Relaxed structures from a DFT study of Cu on Zr's site at the coherent twin boundary through the cations on (111) in ZrN (Fm-3m)

They can include metastable forms and reference structures, such as a clean host or a free molecule. Learned potentials proposed many of the starting structures, and made any amorphous part.

A guest at one site (CuN126Zr125), relaxed in r2SCAN:
252
Lattice="9.7285 0 0 -4.8643 8.4252 0 0 0 37.2119" pbc="T T T"
Zr 1.622 0.936 1.273
Zr 4.865 0.939 1.276
Zr 8.108 0.939 1.276
Zr -0.002 3.743 1.276
Zr 3.246 3.744 1.276
Zr 6.486 3.745 1.273
Zr -1.623 6.552 1.276
Zr 1.622 6.553 1.261
Zr 4.867 6.552 1.276
N 0.002 1.872 2.596
N 3.241 1.871 2.594
N 6.486 1.873 2.59
N -1.621 4.681 2.59
N 1.622 4.677 2.585
N 4.865 4.68 2.59
N -3.242 7.491 2.596
N -0.003 7.491 2.585
N 3.247 7.491 2.585
Zr 0.004 0.002 3.921
Zr 3.239 0.003 3.921
Zr 1.622 2.803 3.921
Zr 4.868 2.81 3.914
Zr 8.102 2.811 3.913
Zr 0.004 5.619 3.906
Zr 3.24 5.619 3.903
Zr 6.486 5.611 3.913
Zr 1.622 8.422 3.903
N 1.627 6.556 5.218
N 1.621 0.936 5.27
N 4.856 0.943 5.261
N 8.116 0.944 5.262
N -0.003 3.733 5.262
N 3.244 3.734 5.261
N 6.486 3.745 5.263
N -1.633 6.556 5.262
N 4.876 6.557 5.262
Zr 1.621 4.709 6.541
Zr 0.024 7.474 6.541
Zr 3.219 7.475 6.543
Zr 0.025 1.865 6.608
Zr 3.216 1.857 6.615
Zr 6.483 1.872 6.566
Zr -1.622 4.68 6.571
Zr 4.863 4.679 6.566
Zr -3.236 7.514 6.608
N 1.63 2.876 7.814
N -1.558 8.399 7.814
N 4.808 8.393 7.818
N -1.611 2.802 7.857
N 4.845 2.797 7.859
N -3.243 5.629 7.857
N -0.002 5.615 7.851
N 3.241 5.616 7.85
N 1.62 8.423 7.85
Cu 1.322 0.764 9.247
Zr 4.855 0.902 9.247
Zr 8.092 0.913 9.247
Zr 0.031 3.744 9.247
Zr 6.48 3.742 9.247
Zr 3.209 3.753 9.247
Zr 1.614 6.549 9.247
Zr -1.606 6.581 9.247
Zr 4.836 6.551 9.247
N -1.611 2.802 10.637
N 4.845 2.797 10.635
N -3.243 5.629 10.637
N -0.002 5.615 10.643
N 3.241 5.616 10.644
N 1.62 8.423 10.644
N 1.63 2.876 10.68
N -1.558 8.399 10.68
N 4.808 8.393 10.676
Zr 0.025 1.865 11.886
Zr 3.216 1.857 11.879
Zr 6.483 1.872 11.928
Zr -1.622 4.68 11.923
Zr 4.863 4.679 11.928
Zr -3.236 7.514 11.886
Zr 1.621 4.709 11.953
Zr 0.024 7.474 11.953
Zr 3.219 7.475 11.951
N 1.621 0.936 13.224
N 4.856 0.943 13.233
N 8.116 0.944 13.232
N -0.003 3.733 13.232
N 3.244 3.734 13.233
N 6.486 3.745 13.231
N -1.633 6.556 13.232
N 4.876 6.557 13.232
N 1.627 6.556 13.276
Zr 0.004 0.002 14.572
Zr 3.239 0.003 14.573
Zr 1.622 2.803 14.573
Zr 4.868 2.81 14.58
Zr 8.102 2.811 14.581
Zr 0.004 5.619 14.588
Zr 3.24 5.619 14.591
Zr 6.486 5.611 14.581
Zr 1.622 8.422 14.591
N 0.002 1.872 15.898
N 3.241 1.871 15.9
N 6.486 1.873 15.904
N -1.621 4.681 15.904
N 1.622 4.677 15.908
N 4.865 4.68 15.904
N -3.242 7.491 15.898
N -0.003 7.491 15.908
N 3.247 7.491 15.909
Zr 1.622 0.936 17.221
Zr 4.865 0.939 17.218
Zr 8.108 0.939 17.218
Zr -0.002 3.743 17.217
Zr 3.246 3.744 17.218
Zr 6.486 3.745 17.221
Zr -1.623 6.552 17.217
Zr 1.622 6.553 17.233
Zr 4.867 6.552 17.218
N 0 0 18.546
N 3.244 0 18.545
N 6.486 0.002 18.547
N -1.62 2.808 18.549
N 1.622 2.81 18.545
N 4.864 2.808 18.549
N -3.242 5.618 18.549
N -0.001 5.616 18.546
N 3.245 5.616 18.547
Zr 0.001 1.872 19.875
Zr 3.242 1.872 19.876
Zr 6.486 1.87 19.875
Zr -1.619 4.682 19.875
Zr 1.622 4.681 19.877
Zr 4.863 4.682 19.875
Zr -3.242 7.49 19.875
Zr 0 7.489 19.877
Zr 3.243 7.489 19.877
N 1.622 0.936 21.19
N 4.864 0.937 21.189
N 8.109 0.937 21.189
N 0 3.743 21.19
N 3.243 3.744 21.189
N 6.486 3.745 21.186
N -1.622 6.554 21.19
N 1.622 6.553 21.188
N 4.866 6.554 21.189
Zr 0 0 22.509
Zr 3.244 0 22.509
Zr 6.486 0 22.51
Zr -1.622 2.809 22.51
Zr 1.622 2.809 22.509
Zr 4.866 2.809 22.51
Zr -3.243 5.616 22.51
Zr 0.001 5.617 22.51
Zr 3.243 5.617 22.51
N 0.002 1.872 23.862
N 3.242 1.872 23.863
N 6.486 1.872 23.862
N -1.621 4.681 23.862
N 1.622 4.68 23.864
N 4.865 4.681 23.862
N -3.242 7.491 23.862
N 0 7.489 23.864
N 3.244 7.49 23.863
Zr 1.622 0.936 25.173
Zr 4.866 0.937 25.17
Zr 8.107 0.937 25.171
Zr -0.001 3.745 25.171
Zr 3.244 3.745 25.17
Zr 6.486 3.745 25.169
Zr -1.621 6.552 25.171
Zr 1.622 6.553 25.17
Zr 4.864 6.552 25.171
N 0 0 26.45
N 3.243 0 26.45
N 1.622 2.809 26.45
N 6.486 0 26.451
N -1.622 2.809 26.451
N 4.865 2.809 26.451
N -3.243 5.616 26.451
N 0.001 5.617 26.45
N 3.243 5.617 26.451
Zr 0 1.873 27.853
Zr 3.244 1.873 27.853
Zr 6.486 1.872 27.853
Zr -1.621 4.681 27.853
Zr 1.622 4.681 27.853
Zr 4.864 4.681 27.853
Zr -3.242 7.489 27.853
Zr 0.001 7.489 27.853
Zr 3.243 7.489 27.853
N 0 0 29.256
N 3.243 0 29.256
N 6.486 0 29.255
N -1.622 2.809 29.255
N 1.622 2.809 29.256
N 4.865 2.809 29.255
N -3.243 5.616 29.255
N 0.001 5.617 29.255
N 3.243 5.617 29.255
Zr 1.622 0.936 30.533
Zr 4.866 0.937 30.535
Zr 8.107 0.937 30.535
Zr -0.001 3.745 30.535
Zr 3.244 3.745 30.535
Zr 6.486 3.745 30.537
Zr -1.621 6.552 30.535
Zr 1.622 6.553 30.536
Zr 4.864 6.552 30.535
N 0.002 1.872 31.843
N 3.242 1.872 31.843
N 6.486 1.872 31.844
N -1.621 4.681 31.844
N 1.622 4.68 31.842
N 4.865 4.681 31.844
N -3.242 7.491 31.843
N 0 7.489 31.842
N 3.244 7.49 31.843
Zr 0 0 33.197
Zr 3.244 0 33.197
Zr 6.486 0 33.196
Zr -1.622 2.809 33.196
Zr 1.622 2.809 33.197
Zr 4.866 2.809 33.195
Zr -3.243 5.616 33.196
Zr 0.001 5.617 33.196
Zr 3.243 5.617 33.196
N 1.622 0.936 34.516
N 4.864 0.937 34.517
N 8.109 0.937 34.516
N 0 3.743 34.516
N 3.243 3.744 34.517
N 6.486 3.745 34.52
N -1.622 6.554 34.516
N 1.622 6.553 34.517
N 4.866 6.554 34.516
Zr 0.001 1.872 35.83
Zr 3.242 1.872 35.83
Zr 6.486 1.87 35.831
Zr -1.619 4.682 35.831
Zr 1.622 4.681 35.829
Zr 4.863 4.682 35.831
Zr -3.242 7.49 35.83
Zr 0 7.489 35.829
Zr 3.243 7.489 35.829
N 0 0 37.16
N 3.244 0 37.16
N 6.486 0.002 37.159
N -1.62 2.808 37.157
N 1.622 2.81 37.16
N 4.864 2.808 37.157
N -3.242 5.618 37.157
N -0.001 5.616 37.159
N 3.245 5.616 37.159

A guest at one site (CuN126Zr125), relaxed in r2SCAN:
252
Lattice="9.7285 0 0 -4.8643 8.4252 0 0 0 37.2119" pbc="T T T"
Zr 1.62 0.936 1.274
Zr 4.864 0.938 1.276
Zr 8.106 0.938 1.277
Zr -0.003 3.743 1.277
Zr 3.244 3.743 1.276
Zr 6.485 3.744 1.273
Zr -1.625 6.551 1.277
Zr 1.62 6.552 1.262
Zr 4.866 6.551 1.277
N 0.002 1.87 2.595
N 3.241 1.871 2.596
N 6.485 1.872 2.59
N -1.623 4.68 2.59
N 1.62 4.675 2.586
N 4.864 4.68 2.59
N -3.244 7.491 2.595
N -0.005 7.49 2.586
N 3.245 7.49 2.586
Zr 0.003 0.002 3.92
Zr 3.238 0.002 3.922
Zr 1.62 2.803 3.922
Zr 4.869 2.811 3.913
Zr 8.103 2.81 3.913
Zr 0.003 5.618 3.903
Zr 3.238 5.617 3.904
Zr 6.486 5.613 3.913
Zr 1.619 8.421 3.904
N 1.614 6.549 5.219
N 1.622 0.936 5.271
N 4.856 0.945 5.263
N 8.115 0.943 5.26
N -0.002 3.733 5.262
N 3.246 3.733 5.263
N 6.486 3.745 5.262
N -1.632 6.557 5.262
N 4.874 6.556 5.26
Zr 1.622 4.705 6.545
Zr 0.022 7.478 6.545
Zr 3.216 7.474 6.54
Zr 0.023 1.852 6.614
Zr 3.226 1.862 6.607
Zr 6.489 1.874 6.568
Zr -1.62 4.681 6.566
Zr 4.868 4.683 6.568
Zr -3.249 7.519 6.614
N 6.488 -0.001 7.85
N 1.61 2.867 7.822
N 3.244 5.619 7.85
N -1.577 8.386 7.822
N 4.796 8.386 7.808
N -1.603 2.799 7.858
N 4.862 2.807 7.854
N -3.242 5.638 7.858
N 0.001 5.617 7.85
Zr 4.876 0.917 9.247
Zr 8.122 0.901 9.247
Cu 2.017 1.165 9.247
Zr 6.493 3.749 9.247
Zr 0.025 3.76 9.247
Zr 3.233 3.764 9.247
Zr -1.596 6.566 9.247
Zr 1.625 6.555 9.247
Zr 4.841 6.583 9.247
N 6.488 -0.001 10.644
N -1.603 2.799 10.635
N 4.862 2.807 10.64
N -3.242 5.638 10.635
N 0.001 5.617 10.644
N 3.244 5.619 10.644
N 1.61 2.867 10.672
N -1.577 8.386 10.672
N 4.796 8.386 10.686
Zr 0.023 1.852 11.88
Zr 3.226 1.862 11.887
Zr 6.489 1.874 11.926
Zr -1.62 4.681 11.928
Zr 1.622 4.705 11.949
Zr 4.868 4.683 11.926
Zr -3.249 7.519 11.88
Zr 0.022 7.478 11.949
Zr 3.216 7.474 11.954
N 1.622 0.936 13.223
N 4.856 0.945 13.231
N 8.115 0.943 13.234
N -0.002 3.733 13.232
N 3.246 3.733 13.231
N 6.486 3.745 13.232
N -1.632 6.557 13.232
N 4.874 6.556 13.234
N 1.614 6.549 13.275
Zr 0.003 0.002 14.574
Zr 3.238 0.002 14.572
Zr 1.62 2.803 14.572
Zr 4.869 2.811 14.581
Zr 8.103 2.81 14.581
Zr 0.003 5.618 14.591
Zr 3.238 5.617 14.59
Zr 6.486 5.613 14.581
Zr 1.619 8.421 14.59
N 0.002 1.87 15.899
N 3.241 1.871 15.898
N 6.485 1.872 15.904
N -1.623 4.68 15.904
N 1.62 4.675 15.908
N 4.864 4.68 15.904
N -3.244 7.491 15.899
N -0.005 7.49 15.908
N 3.245 7.49 15.908
Zr 1.62 0.936 17.22
Zr 4.864 0.938 17.218
Zr 8.106 0.938 17.217
Zr -0.003 3.743 17.217
Zr 3.244 3.743 17.218
Zr 6.485 3.744 17.221
Zr -1.625 6.551 17.217
Zr 1.62 6.552 17.232
Zr 4.866 6.551 17.217
N 6.485 0.002 18.547
N -1.621 2.807 18.549
N 1.621 2.809 18.546
N 4.863 2.807 18.549
N -3.244 5.617 18.549
N -0.003 5.615 18.547
N 3.244 5.615 18.547
N -1.622 8.424 18.546
N 4.863 8.424 18.545
Zr 0 1.871 19.876
Zr 3.242 1.872 19.875
Zr 6.485 1.869 19.875
Zr -1.62 4.681 19.875
Zr 1.621 4.68 19.877
Zr 4.861 4.681 19.875
Zr -3.244 7.489 19.876
Zr -0.001 7.489 19.877
Zr 3.242 7.489 19.876
N 1.621 0.936 21.189
N 4.863 0.936 21.189
N 8.107 0.936 21.189
N -0.001 3.743 21.189
N 3.242 3.743 21.189
N 6.485 3.744 21.186
N -1.623 6.553 21.189
N 1.621 6.552 21.188
N 4.864 6.553 21.189
Zr 3.242 -0.001 22.509
Zr 1.621 2.808 22.509
Zr 4.864 2.808 22.51
Zr 8.105 2.809 22.51
Zr -0.001 5.616 22.51
Zr 3.242 5.617 22.51
Zr 6.485 5.615 22.51
Zr 1.621 8.424 22.51
Zr 4.863 8.424 22.509
N 0 1.871 23.862
N 3.241 1.871 23.863
N 6.485 1.872 23.862
N -1.622 4.68 23.862
N 1.621 4.68 23.863
N 4.863 4.68 23.862
N -3.244 7.49 23.862
N -0.001 7.489 23.863
N 3.242 7.489 23.863
Zr 1.621 0.936 25.173
Zr 4.864 0.936 25.171
Zr 8.105 0.936 25.17
Zr -0.002 3.745 25.17
Zr 3.243 3.745 25.171
Zr 6.485 3.744 25.169
Zr -1.622 6.551 25.17
Zr 1.621 6.553 25.17
Zr 4.863 6.551 25.17
N 3.242 -0.001 26.45
N 9.728 0 26.45
N 1.621 2.808 26.45
N 6.485 -0.001 26.45
N 4.864 2.808 26.451
N 8.106 2.808 26.451
N 0 5.617 26.451
N 3.242 5.616 26.45
N 6.485 5.616 26.451
Zr -0.001 1.872 27.853
Zr 3.243 1.872 27.853
Zr 6.485 1.871 27.853
Zr -1.622 4.68 27.853
Zr 1.621 4.68 27.853
Zr 4.863 4.68 27.853
Zr -3.244 7.488 27.853
Zr -0.001 7.489 27.853
Zr 3.242 7.489 27.853
N 3.242 -0.001 29.256
N 6.485 -0.001 29.255
N 9.728 0 29.256
N 1.621 2.808 29.256
N 4.864 2.808 29.255
N 8.106 2.808 29.255
N 0 5.617 29.255
N 3.242 5.616 29.255
N 6.485 5.616 29.255
Zr 1.621 0.936 30.533
Zr 4.864 0.936 30.535
Zr 8.105 0.936 30.535
Zr -0.002 3.745 30.535
Zr 3.243 3.745 30.535
Zr 6.485 3.744 30.537
Zr -1.622 6.551 30.535
Zr 1.621 6.553 30.536
Zr 4.863 6.551 30.535
N 0 1.871 31.843
N 3.241 1.871 31.843
N 6.485 1.872 31.844
N -1.622 4.68 31.844
N 1.621 4.68 31.843
N 4.863 4.68 31.844
N -3.244 7.49 31.843
N -0.001 7.489 31.843
N 3.242 7.489 31.842
Zr 3.242 -0.001 33.197
Zr 1.621 2.808 33.197
Zr 4.864 2.808 33.196
Zr 8.105 2.809 33.196
Zr -0.001 5.616 33.196
Zr 3.242 5.617 33.196
Zr 6.485 5.615 33.196
Zr 1.621 8.424 33.196
Zr 4.863 8.424 33.197
N 1.621 0.936 34.516
N 4.863 0.936 34.516
N 8.107 0.936 34.517
N -0.001 3.743 34.517
N 3.242 3.743 34.516
N 6.485 3.744 34.52
N -1.623 6.553 34.517
N 1.621 6.552 34.518
N 4.864 6.553 34.517
Zr 0 1.871 35.83
Zr 3.242 1.872 35.831
Zr 6.485 1.869 35.831
Zr -1.62 4.681 35.831
Zr 1.621 4.68 35.829
Zr 4.861 4.681 35.831
Zr -3.244 7.489 35.83
Zr -0.001 7.489 35.829
Zr 3.242 7.489 35.83
N 6.485 0.002 37.159
N -1.621 2.807 37.157
N 1.621 2.809 37.16
N 4.863 2.807 37.157
N -3.244 5.617 37.157
N -0.003 5.615 37.159
N 3.244 5.615 37.159
N -1.622 8.424 37.16
N 4.863 8.424 37.16

A guest at one site (CuN126Zr125), relaxed in r2SCAN:
252
Lattice="9.7285 0 0 -4.8643 8.4252 0 0 0 37.2119" pbc="T T T"
Zr 1.621 0.936 1.272
Zr 4.864 0.94 1.274
Zr 8.107 0.94 1.274
Zr -0.003 3.743 1.274
Zr 3.246 3.743 1.274
Zr 6.486 3.745 1.269
Zr -1.624 6.551 1.274
Zr 1.621 6.553 1.26
Zr 4.867 6.551 1.274
N 0.003 1.871 2.594
N 3.24 1.871 2.594
N 6.486 1.873 2.588
N -1.622 4.68 2.588
N 1.621 4.674 2.582
N 4.865 4.68 2.588
N -3.243 7.492 2.594
N -0.005 7.492 2.582
N 3.248 7.492 2.582
Zr 0.003 0.002 3.917
Zr 3.24 0.002 3.917
Zr 1.621 2.805 3.917
Zr 4.868 2.811 3.911
Zr 8.103 2.811 3.911
Zr 0.005 5.62 3.897
Zr 3.238 5.62 3.897
Zr 6.486 5.612 3.911
Zr 1.621 8.419 3.897
N 1.621 6.553 5.207
N 1.621 0.936 5.263
N 4.856 0.944 5.256
N 8.115 0.944 5.256
N -0.003 3.734 5.256
N 3.245 3.734 5.256
N 6.486 3.745 5.257
N -1.632 6.556 5.256
N 4.875 6.556 5.256
Zr 1.621 4.71 6.535
Zr 0.025 7.474 6.535
Zr 3.217 7.474 6.535
Zr 0.031 1.854 6.618
Zr 3.211 1.854 6.618
Zr 6.486 1.873 6.564
Zr -1.622 4.68 6.564
Zr 4.865 4.68 6.564
Zr -3.243 7.525 6.618
N 6.486 0.001 7.847
N 1.621 2.882 7.8
N -0.001 5.616 7.847
N 3.244 5.616 7.847
N -1.558 8.388 7.8
N 4.8 8.388 7.8
N -1.607 2.8 7.855
N 4.85 2.8 7.855
N -3.243 5.634 7.855
Zr 4.857 0.906 9.235
Zr 8.115 0.906 9.235
Zr 6.486 3.745 9.247
Zr 0.03 3.753 9.235
Zr 3.213 3.753 9.235
Zr -1.599 6.574 9.235
Zr 1.621 6.553 9.243
Zr 4.842 6.574 9.235
Cu 1.621 0.936 9.749
N 6.486 0.001 10.642
N -1.604 2.798 10.634
N 4.847 2.798 10.634
N -3.243 5.637 10.634
N -0.001 5.616 10.642
N 3.243 5.616 10.642
N 1.621 2.864 10.659
N -1.574 8.398 10.659
N 4.816 8.398 10.659
Zr 0.006 1.869 11.918
Zr 3.237 1.869 11.918
Zr 6.486 1.873 11.926
Zr -1.622 4.68 11.926
Zr 4.865 4.68 11.926
Zr -3.243 7.496 11.918
Zr 1.621 4.705 11.95
Zr 0.022 7.477 11.95
Zr 3.221 7.477 11.95
N 1.621 0.936 13.233
N 4.857 0.941 13.234
N 8.114 0.941 13.234
N -0.001 3.736 13.234
N 3.244 3.736 13.234
N 6.486 3.745 13.232
N -1.629 6.556 13.234
N 4.872 6.556 13.234
N 1.621 6.553 13.264
Zr 0.005 0.003 14.579
Zr 3.238 0.003 14.579
Zr 1.621 2.803 14.579
Zr 4.87 2.812 14.583
Zr 8.101 2.812 14.583
Zr 0.001 5.618 14.584
Zr 3.242 5.618 14.584
Zr 6.486 5.61 14.583
Zr 1.621 8.424 14.584
N 0 1.872 15.904
N 3.243 1.872 15.904
N 6.486 1.871 15.909
N -1.62 4.681 15.909
N 1.621 4.679 15.911
N 4.863 4.681 15.909
N -3.243 7.489 15.904
N -0.001 7.49 15.911
N 3.244 7.49 15.911
Zr 1.621 0.936 17.225
Zr 4.864 0.938 17.221
Zr 8.107 0.938 17.221
Zr -0.002 3.743 17.221
Zr 3.245 3.743 17.221
Zr 6.486 3.745 17.222
Zr -1.623 6.552 17.221
Zr 1.621 6.553 17.233
Zr 4.866 6.552 17.221
N -0.001 0 18.548
N 3.244 0 18.548
N 6.486 0.002 18.548
N 1.621 2.809 18.548
N -0.002 5.616 18.548
N 3.245 5.616 18.548
N -1.621 2.808 18.55
N 4.864 2.808 18.55
N -3.243 5.617 18.55
Zr 0 1.872 19.877
Zr 3.242 1.872 19.877
Zr 6.486 1.87 19.877
Zr -1.619 4.682 19.877
Zr 1.621 4.681 19.877
Zr 4.862 4.682 19.877
Zr -3.243 7.489 19.877
Zr 0 7.489 19.877
Zr 3.242 7.489 19.877
N 1.621 0.936 21.191
N 4.863 0.936 21.191
N 8.108 0.936 21.191
N 0 3.743 21.191
N 3.243 3.743 21.191
N 6.486 3.745 21.187
N -1.622 6.554 21.191
N 1.621 6.553 21.19
N 4.865 6.554 21.191
Zr -0.001 0 22.511
Zr 3.243 0 22.511
Zr 6.486 0 22.512
Zr -1.623 2.809 22.512
Zr 1.621 2.809 22.511
Zr 4.866 2.809 22.512
Zr -3.243 5.615 22.512
Zr 0 5.617 22.512
Zr 3.243 5.617 22.512
N 0.001 1.872 23.863
N 3.242 1.872 23.863
N 6.486 1.872 23.863
N -1.621 4.681 23.863
N 1.621 4.681 23.864
N 4.864 4.681 23.863
N -3.243 7.49 23.863
N 0 7.489 23.864
N 3.243 7.489 23.864
Zr 1.621 0.936 25.172
Zr 4.865 0.937 25.17
Zr 8.107 0.937 25.17
Zr -0.001 3.745 25.17
Zr 3.244 3.745 25.17
Zr 6.486 3.745 25.168
Zr -1.622 6.552 25.17
Zr 1.621 6.553 25.17
Zr 4.864 6.552 25.17
N 0 0 26.451
N 3.243 0 26.451
N 6.486 0 26.451
N -1.622 2.809 26.452
N 1.621 2.809 26.451
N 4.865 2.809 26.452
N -3.243 5.616 26.452
N 0 5.617 26.451
N 3.243 5.617 26.451
Zr -0.001 1.873 27.854
Zr 3.243 1.873 27.854
Zr 6.486 1.872 27.854
Zr -1.621 4.681 27.854
Zr 1.621 4.681 27.854
Zr 4.864 4.681 27.854
Zr -3.243 7.488 27.854
Zr 0 7.489 27.854
Zr 3.243 7.489 27.854
N 0 0 29.257
N 3.243 0 29.257
N 6.486 0 29.255
N -1.622 2.809 29.255
N 1.621 2.809 29.257
N 4.865 2.809 29.255
N -3.243 5.616 29.255
N 0 5.617 29.255
N 3.242 5.617 29.255
Zr 1.621 0.936 30.532
Zr 4.865 0.937 30.534
Zr 8.106 0.937 30.534
Zr -0.001 3.745 30.534
Zr 3.244 3.745 30.534
Zr 6.486 3.745 30.536
Zr -1.621 6.552 30.534
Zr 1.621 6.553 30.534
Zr 4.864 6.552 30.534
N 0.002 1.871 31.842
N 3.241 1.871 31.842
N 6.486 1.872 31.843
N -1.621 4.681 31.843
N 1.621 4.68 31.841
N 4.864 4.681 31.843
N -3.243 7.491 31.842
N -0.001 7.489 31.841
N 3.243 7.489 31.841
Zr -0.001 0 33.197
Zr 3.243 0 33.197
Zr 6.486 -0.001 33.196
Zr -1.622 2.809 33.195
Zr 1.621 2.809 33.197
Zr 4.865 2.809 33.195
Zr -3.243 5.616 33.195
Zr 0 5.617 33.196
Zr 3.242 5.617 33.196
N 1.621 0.936 34.514
N 4.864 0.937 34.515
N 8.108 0.937 34.515
N -0.001 3.744 34.515
N 3.243 3.744 34.515
N 6.486 3.745 34.518
N -1.623 6.553 34.515
N 1.621 6.553 34.516
N 4.865 6.553 34.515
Zr 0.001 1.872 35.828
Zr 3.242 1.872 35.828
Zr 6.486 1.87 35.829
Zr -1.619 4.682 35.829
Zr 1.621 4.68 35.825
Zr 4.862 4.682 35.829
Zr -3.243 7.49 35.828
Zr -0.001 7.489 35.825
Zr 3.243 7.489 35.825
N 3.244 0 37.158
N 6.486 0.002 37.156
N 9.728 0 37.158
N -1.62 2.808 37.153
N 1.621 2.809 37.158
N 4.863 2.808 37.153
N -3.243 5.618 37.153
N -0.001 5.616 37.156
N 3.244 5.616 37.156
